PBEsol predicts that a neutral Fe monovacancy (site 1 of 4) in Fe9Pt2Ni (P4/mmm) (calculated in a cell of 48 atoms) has an average displacement of first-nearest-neighbor atoms away from the defect site of -0.055 Å and a largest host-atom relaxation distance of 0.158 Å.